clean W(110) surface, reaction benzotriazole → C6H4N3* + H* (by C-H scission), 1.13 nm² supercell / r2SCAN+rVV10 (remark: not checked against measurements) / reaction energy (from the separated reactants to the adsorbed products) -4.65 eV